{"compound": "reaction Ru(EtCp)(dmpd)* → Ru(CH3C(CH)CHC(CH2)CH3)(EtCp)* + H* on Ru(0001) precovered with 0.6 (EtCp) per nm²", "system": "1.59 nm² cell, dmpd: 2,4-dimethylpentadienyl", "method": "optB88-vdW//rev-vdW-DF2", "remark": "the same calculation in rev-vdW-DF2 missed its lab check on clean surfaces' barriers; any barrier to entering the layer is left out", "transition-state energy referenced to the vapour-phase reactant [eV]": -0.80}
{"compound": "reaction MoH2Cp2* → MoH2(Cp)* + (Cp)* on Mo(110) precovered with 11.4 H per nm²", "system": "1.75 nm² cell", "method": "rev-vdW-DF2", "remark": "this method missed its lab check on clean surfaces' barriers", "transition-state energy referenced to the vapour-phase reactant [eV]": -3.39}